Computed values

At the PBEsol ΔSCF on r2SCAN+rVV10 geometries level, a C atom (in C6H15HfN2; bonded to 2 H, N and C) of the adsorbed product of the step O-Hf(NEtMe)3* → O-Hf(NEtMe)(NMeCHMe)* + HNEtMe (earlier: Hf(NEtMe)4 binds at O-H and loses NEtMe as HNEtMe) on α-cristobalite SiO2(101) with 4.9 single silanols per nm² (coverage 0.61 per nm²) (remark: not checked against measurements; the product may have lower forms) shows a C 1s XPS peak shift in binding energy, referenced to C with bonds to 2 H, N and C in Hf(NEtMe)4 vapour of -0.04 eV.